formula & symmetry & theory & result \\
\hline
tetragonal GaLaY2 & P4/mmm & r2SCAN & nearest neighbours (Y–Ga) 3.11 Å; nearest neighbours (La–Y) 3.65 Å \\
ScCuAg2 & I-4m2 & r2SCAN & width of hyperbolic range 0.00 eV; mean interband ε2 from 800 to 2500 nm 34 \\
trigonal IO6SrTl & P-31c & HSE06 & calculated band gap 3.27 eV \\
hexagonal Ca10F2O24P3V3 & P-6 & r2SCAN & volume 13.0 Å³ per atom \\
monoclinic Br6Cd2HgIn2 & P2/m & r²SCAN+rVV10 & plasma frequency 1.62 eV; rms Fermi velocity 9.07 ×10⁵ m/s; resistivity times mean free path 180 ×10⁻¹⁶ Ω m²; lowest plasma frequency 0.51 eV; highest plasma frequency 2.70 eV; resistivity times mean free path along best axis 67.1 ×10⁻¹⁶ Ω m² \\
monoclinic Cu2HgSeSiTe3 & Cm & r²SCAN+rVV10 & bulk modulus 59 GPa \\
trigonal Cl9K3Mn2Pb & P-3m1 & r²SCAN+U+rVV10 shifted to the HSE06 gap & onset of direct absorption at 1 per μm 4.65 eV; calculated onset above band gap 0.08 eV; onset of direct absorption at 10 per μm 4.76 eV; direct absorption at 589 nm 0.00 per μm; efficiency of an ideal solar cell 0.5 μm thick by direct absorption 0.0 % \\
IrPtB & P21/m & r2SCAN & interband ε2 (3 eV) 10; interband ε2 (5 eV) 10 \\